Computed values

We ran r²SCAN on a V_O–Cl complex near the o-HfO<sub>2</sub>(100)/a-SiO<sub>2</sub> interface (0.3 Å into the orthorhombic HfO2 from interface 1) (remark: one site in one model; a metastable level in HSE06; the passivant doesn't stay bonded at the defect; includes a wider rearrangement of the stack; its depth differs with its charge; the same calculation in HSE06 missed its lab check) and found that its defect charge transition energy (+3/+2) above the valence band edge of orthorhombic HfO<sub>2</sub> is 1.25 eV.